Simulation summary

r2SCAN run on interstitial carbon impurity at the 104° asymmetrical (2 3̄ 5)/(1̄ 0 1̄) boundary in NiSi (MnP prototype), ML-potential energy ranking 3 of 147 (1 = lowest energy), solute loading 0.79 atoms per nm² (remark: may depend on the cell's size) finished: shortest C–Si interatomic distance = 1.96 angstrom, QTAIM (Bader) atomic charge of the C solute = -2.24 e, Voronoi volume of the C solute = 10.3 Å^3
r2SCAN run on interstitial C solute at the asymmetric Σ17 grain boundary in fluorite-phase CoSi₂ with boundary planes (1 5̄ 5) and (7̄ 1̄ 1) and misorientation angle 61.9°, ML-potential energy ranking 56 of 107 (1 = lowest energy), solute loading 0.99 atoms per nm² (remark: may depend on the cell's size) finished: shortest C–Si interatomic distance = 1.80 angstrom, Voronoi volume of the C solute = 9.6 Å^3